We ran r²SCAN on Mo on Zn's site in wurtzite ZnO [P63mc] (charge +2, 2 unpaired electrons) (remark: rough, as an atom is too loosely held to be harmonic; its structure depends on the supercell's size) and found that its on-site force constant of Mo (softest direction) is 18.4 eV/Å², its on-site force constant of Mo (intermediate direction) is 35.6 eV/Å² and its on-site force constant of Mo (stiffest direction) is 35.6 eV/Å².